First-principles data

* tantalum nitride (TaN) in No. 189, ruthenium diffusing by the vacancy mechanism, on Ta's site, paired with a vacancy of Ta: PBEsol on r²SCAN geometries (remark: the same calculation in r2SCAN missed its lab check; may not be converged with the cell's size) activation energy of diffusion at a fixed vacancy concentration 3.63 eV
* niobium disilicide (NbSi2) in No. 180, tungsten diffusing by the vacancy mechanism, on Nb's site, paired with a vacancy of Nb: optB86b-vdW on r²SCAN geometries (remark: the same calculation in r2SCAN missed its lab check) activation energy of diffusion at a fixed vacancy concentration 4.99 eV